Calculated properties

When the (0 4 1) surface of orthorhombic Ca5Ga2Sb6 (Pbam, orthorhombic) is calculated with r2SCAN+rVV10, the surface energy is 0.70 J/m².
We ran r2SCAN on the (11-24) surface of Ni2Ga (P63/mmc) (no spin) and found that its surface energy is 1.92 J/m².